Computed values

Na2HgCdF8 in P-1 by r²SCAN => density of electronic states at ε$_{F}$ 0.19 per eV per atom